First-principles data

Formula	System	Method	Total-energy difference E − E_P63/m [meV/atom]
beta-silicon nitride	P63 before optimization	RPBE+D3	0.00